Task: estimate the r²SCAN result for a Mn atom occupying an Al lattice site in cubic ordered In0.25Al0.75P (space group P-43m) (chemically ordered alloy).
Answer: Bader charge of the Mn atom (defect charge +1) 0.99 e, Bader charge of the Mn atom (defect charge 0) 1.03 e and Bader charge of the Mn atom (defect charge -1) 1.02 e

Q: What does r²SCAN give for P at the coincidence interface of Ru(0001) with TiN(001) (substituting on the most open Ru site, one solute atom per 1.01 nm², matched at 16:11 surface cells, rotated by 4.3°, TiN strained by 3.1% and -0.2%) (remark: not checked against measurements; an idealized interface, with no sites tried inside the TiN)?
A: The segregation energy from a substitutional site in bulk Ru (negative if bound) is -0.48 eV.

Q: What does r2SCAN ΔSCF on r2SCAN+rVV10 geometries give for a C atom (in C2H5Zn; bonded to 3 H and C) of the adsorbed product of the step Si-H* + ZnEt2 → Si-ZnEt* + C2H6 on Si0.5Ge0.5(100)-(2×1):H with one H per dimer atom (surface coverage 0.82 nm⁻²) (remark: its lab check passed, but had no case like this; one random arrangement of the alloy; the product may have lower forms)?
A: The core-level C 1s binding energy (from the vacuum level of the adsorbate-free surface, calibrated to one measured line) is 289.24 eV.

Task: estimate the r2SCAN ΔSCF result for a Ga atom (neighbours O at 1.84, 1.90, 2.01, 2.03 and 2.03 Å; nearest metal Zn at 2.81 Å) in amorphous InGaZnO_x (In/Ga/Zn molar ratio 4/1/1) (non-defective cell, melt-quench realization 6) (remark: not checked against measurements; a learned potential made the glass).
Answer: core-level Ga 2p binding-energy shift (relative to its element's mean in the defect-free film) 0.08 eV

Task: estimate the transition-state theory on RPBE with PBEsol's prefactor result for a single Ge adatom on the Rh(111) surface (remark: the same calculation in r2SCAN+rVV10 missed its lab check on barriers).
Answer: rate per path of hopping in the easiest direction (25 °C) 1.5e+09 s⁻¹, rate per path of hopping in the easiest direction (100 °C) 6.9e+09 s⁻¹, rate per path of hopping in the easiest direction (250 °C) 3.8e+10 s⁻¹ and rate per path of hopping in the easiest direction (400 °C) 9.7e+10 s⁻¹

Task: estimate the r²SCAN result for a Ga atom (bonded to 4 O; 3.91 Å from the defect) at interstitial H (charge -1; as H on metal; nearest metals Ga at 1.6 Å, Ga at 2.3 Å, Ga at 2.6 Å, Ga at 3.0 Å and Ga at 3.2 Å) in amorphous Ga-Zn-O with Ga:Zn = 5:1 (remark: not checked against measurements; a learned potential made the glass; usually not the lowest form at this charge; without the cell's charged background, about 0.2 eV higher per unit of positive charge; with the core hole its sign may differ).
Answer: initial-state Ga 1s binding-energy shift (relative to its element's mean in the defect-free film) 0.24 eV and initial-state Ga 1s binding-energy shift (relative to the same atom without the defect) 0.08 eV

Q: What does PBE0-D3(BJ)/SMD//B3LYP-D4 with no outer waters give for the aqueous conversion of [La(C6H4O2)(OH)(H2O)4] (distorted pentagonal bipyramidal, singlet, ligand bound by 2 phenolic O) to [La(C6H4O2)(OH)(H2O)5] (dodecahedral, singlet, ligand bound by 2 phenolic O) (balanced by liquid water; ligand, in any protonation state: catecholate) (remark: not checked against measurements)?
A: The standard Gibbs energy change at 25 °C is 11.2 kJ/mol.

Task: estimate the r2SCAN+rVV10 on rescaled r2SCAN geometries result for Ar_{i} migration in hexagonal tantalum(III) nitride (space group P-6m2) (resting state: Ar_N + kicked-out N) (remark: not checked against measurements; the small cell strains the interstitial, raising its energy; a lower, broken-up form of the interstitial isn't counted; the small cell strains the saddle, raising its energy; a lower path may have been missed; reaching this path from the most stable site may cost more).
Answer: migration barrier for diffusion along [001] (without zero-point energy) 2.68 eV and migration barrier for diffusion along [001] (with zero-point energy from r2SCAN) 2.67 eV

Task: estimate the result of a mean-field microkinetic model on r2SCAN+rVV10//rev-vdW-DF2 (worse than guessing on published processes) for the [Cu(iPr-amd)]2-then-CH3CH2OH thermal ALD process for Cu on Cu(111) (doses: 10 Pa for 2 s then 100 Pa for 10 s, with 5 s purges, iPr-amd: N,N'-diisopropylacetamidinate) (remark: this model missed its lab check; the precursor already loosens a ligand as it lands; the model has no sink for the precursor's carbon, so any that stays limits growth; unlimited, CVD-like growth from an endless supply of gas).
Answer: net Cu growth per cycle (100 °C) 5.3 atoms/nm² and net Cu growth per cycle (200 °C) 5900 atoms/nm²

Q: What does rev-vdW-DF2 give for the band of the Mo-Cl stretch of Cl bonded to Mo (one mode per cell) at the reacting site after the step MoO2Cl2 → MoOCl2* + O* on clean Ir(111) (supercell cross-section 1.0 nm²) (remark: not checked against measurements; the product may have lower forms)?
A: The infrared intensity (per cell, field normal to the surface) is 33 km/mol.

Q: What does ωB97M-V//r2SCAN+rVV10 give for W(NtBu)2(NMe2)2 adsorbed on hydroxylated bixbyite In2O3(111), with 3.4 bridging OH per nm² (coverage 0.56 per nm², intact) (remark: not checked against measurements; a bond of the surface opens)?
A: The adsorption energy (negative if bound) is -2.09 eV.

Q: What does HSE06-D3(BJ)//r2SCAN+rVV10 give for the reaction O-GaEt2* + H2O2 → O-GaEt(OOH)* + C2H6 (co-reactant's ligand exchange; following O-H* + GaEt3 → O-GaEt2* + C2H6; the grafted Ga is bonded to one O and one OH of the surface) on hydroxylated α-cristobalite SiO2(101) (single silanols, 4.9 OH/nm²) (slab area 1.63 nm² per cell) (remark: not checked against measurements)?
A: The reaction energy (from the separated reactants to the separated products) is -0.78 eV, the reaction energy (from the separated reactants to the separated products, at the best site found) is -1.05 eV, the reaction energy (from the separated reactants to the adsorbed products, before desorption) is -0.85 eV and the desorption energy of the gaseous product is 0.07 eV.